First-principles data

r2SCAN+rVV10 gives C4H14CdCl4N2(001) (space group No. 14) (terminated by H (out of HCl), with Cl (out of HCl) and H beneath) a half the trace of the surface stress tensor (tensile positive) of 0.1 N/m.
r2SCAN with HSE06 band edges predicts that Al on Ge's site in Ca4GeN4 (space group P21/c) has a no. of unpaired e⁻ (charge +2) of 1, a no. of unpaired e⁻ (charge +1) of 0.00, a no. of unpaired e⁻ (charge 0) of 1 and a no. of unpaired e⁻ (charge -1) of 0.00.